Computed values

Compound & Symmetry & System & Method & Remark & Result \\
\hline
2H-MoS2 (P63/mmc) with Ti on 12.5% of the Mo sites (2.3×10²¹ cm⁻³) & - & bulk layered crystal, periodic array of neutral dopants, at the undoped r2SCAN+rVV10 lattice, no spin-orbit coupling & LAK on r2SCAN+rVV10 geometries & not checked against measurements & shift on doping of the lowest level into which the valence band edge splits -0.612 eV; spectral weight of the lowest level into which the valence band edge splits 20 %; shift on doping of the second-lowest level into which the valence band edge splits 0.451 eV; spectral weight of the second-lowest level into which the valence band edge splits 78 % \\
W adatom on Si-terminated tetragonal WSi$_{2}$(112) at an initial O coverage of 14.5 nm⁻² & - & 1.24 nm² surface supercell & RPBE//rev-vdW-DF2 & the same calculation in rev-vdW-DF2 missed its lab check on clean surfaces; the surface itself rearranges; the layer rearranges into a higher form than its reference, and a lower one may exist; an adsorbed state may be short-lived; the layer has a lower arrangement that the search missed; may include a further rebuilding of the surface & formation energy (against W(s)) 0.96 eV; change in adsorption energy from the clean surface (positive if weaker) -0.34 eV \\
cleavage of the Zn–O bond of the Zn(OH)(H$_{2}$O)$_{2}$–OIn(OH)$_{2}$(H$_{2}$O) cluster by HCl in aqueous solution (model of In, Ga, Zn or Sn oxide, e.g. IGZO or ITO) & - & 3 additional explicit water molecules, 1 M preassociated etchant, incoming ligand binds to the metal first & PBE0-D3(BJ)/SMD//B3LYP-D4 & this method missed its lab check; the change with temperature is unreliable; the metal has fewer neighbors than in many solids, so may react far more easily than its film; the metal may hold too few waters; ωB97M-V's barriers on metals are below measured ones; forms with a further bridge, which can be much lower, were left out & log10 of the Eyring rate per bond in s⁻¹ (80 °C, 1 mol/L of preassociated etchant) 6.1 \\
Co_2 cluster on the (0001) surface of β-Si$_{3}$N$_{4}$ with Si-H and NH densities of 6.0 and 6.0 nm⁻² & - & minimum-energy geometry found, adsorbate–surface reaction allowed & r2SCAN+rVV10 & this method missed its lab check; it reacts with the surface, and a lower structure may well be missing; the reference is hcp Co, though this method puts fcc lower & energy per atom relative to the bulk metal 2.50 eV \\
superlattice of alternating (001) layers of perovskite SrTiO$_{3}$ and CaTiO$_{3}$ & - & 3 and 1 cation planes in turn, stress-free, space group Pmc21, pseudocubic axes a ≤ b, single domain at 0 K and fixed strain & GGA-PBEsol & the same calculation in r2SCAN+rVV10 missed its lab check; a very soft mode makes the permittivity uncertain normal to the layers; functionals disagree over twofold along one direction; the cell is polar, so this may be a frozen ferroelectric's response; omits the quantum motion that keeps real SrTiO3 non-polar & lowest principal static permittivity 212; middle principal static permittivity 229; highest principal static permittivity 710 \\
O adatom layer on RuAl(110) terminated by both Al and Ru atoms & - & 1.01 nm² surface supercell & rev-vdW-DF2 & the surface itself rearranges & work function (9.9 per nm²) 5.91 eV; mean Bader charge per adsorbate (9.9 per nm²) -1.43 e; work function (11.8 per nm²) 6.07 eV; mean Bader charge per adsorbate (11.8 per nm²) -1.39 e \\
tetragonal Mo1 Si2 & I4/mmm & vacancy-mediated migration of Fe, Mo sublattice, paired with V_Mo, rich limits at the elemental references or the onset of spontaneous vacancy formation, other compounds not considered & RPBE on r2SCAN geometries & the same calculation in r2SCAN missed its lab check; may not be converged with the cell's size; an upper bound; diffusion in real samples may be far faster & activation energy of diffusion with equilibrium vacancies (Mo-rich) 9.24 eV; activation energy of diffusion with equilibrium vacancies (Si-rich) 7.85 eV \\
Zn4SeS3 & P-43m & Al on Zn's site, an ordered alloy & DD-RSH-CAM + a hydrogenic model with r2SCAN's band mass & this method missed its lab check & transition level above valence band (+1/0) 3.67 eV; transition level below conduction band (+1/0) 0.03 eV \\
Pt(CH3)3Cp adsorbed on Si-terminated PtSi(011) (axes b < a < c) precovered with 3.8 N(CH3)2 per nm² & - & 1.58 nm² cell & rev-vdW-DF2 & - & net Bader charge on the adsorbate -0.01 e; work function change on adsorption 0.13 eV; highest harmonic wavenumber of the adsorbate 3160 cm-1 \\
monoclinic HfO$_{2}$ & P2$_{1}$/c & W substitutional on Hf neighboring the H interstitial (W$_{Hf}$–H$_{i}$), total magnetic moment 2 μB for q = -1 and 1 μB for q = -2, metastable configuration at q = -1 & r²SCAN & the host also self-traps holes; such energies were too low in their lab check & vertical emission energy if radiative (hole capture at charge -2) 2.60 eV \\
cubic BAs & F$\bar{4}$3m & diffusion of interstitial C, path: the lowest for long-range travel, charge -2 & GGA-PBEsol & an unconfirmed saddle; not checked against measurements & lowest principal value of the saddle's elastic dipole less the ground state's orientation average (positive if it expands the crystal) -10.6 eV; middle principal value of the saddle's elastic dipole less the ground state's orientation average (positive if it expands the crystal) 0.5 eV; highest principal value of the saddle's elastic dipole less the ground state's orientation average (positive if it expands the crystal) 10.6 eV \\
Ca-substituted polar orthorhombic ZrO$_{2}$ with Ca on 6.25% of cation sites and 3.12% of the O sites vacant to compensate it & - & uniform cation-plane-crossing switching path through Pbcm (oxygen crosses), (111) film, ε$_{biax}$ = 0%, one quasirandom Zr$_{30}$Ca$_{2}$O$_{62}$ cell & r2SCAN+rVV10 & this method missed its lab check; the polar phase is strongly distorted; real films switch at far lower fields & intrinsic coercive field from the path's steepest slope (forward) 14.1 MV/cm; intrinsic coercive field from the path's steepest slope (backward) 18.6 MV/cm \\
gas-phase dissociation BMe2Ph⁻ → BMe2⁻ + Ph & - & - & ωB97M-V//ωB97X-D3(BJ) & not checked against measurements; more diffuse functions might bind the anion more & dissociation energy at 0 K 5.01 eV \\
hexagonal B2 Ti1 & P6/mmm & vacancy-mediated migration of Li, on the Ti sublattice, in a pair with one Ti vacancy & r²SCAN & not checked against measurements; may not be converged with the cell's size & solute-vacancy binding energy (positive if they attract) -0.46 eV \\
bilayer of BiTeCl (Te-Bi-Cl from the bottom) in AbC BaC stacking & - & stacking sequence read from the bottom up, capital letters denote anions & HSE06-D3(BJ) on r2SCAN+rVV10 geometries & not checked against measurements & electrostatic potential step (vacuum above minus below) -2015.4 mV \\
hafnon (HfSiO$_{4}$) & - & vanadium substitutional on Hf, charge 0, spin 1/2, about D2d symmetry, nucleus: O with 1 Si at 1.63 Å, 1 V at 2.05 Å and 1 Hf at 2.27 Å, 2.05 Å from the atom with the most spin, mean of 4 alike & r2SCAN on HSE06 geometries & - & net spin on the atom (in its Voronoi cell) 0.013 electrons \\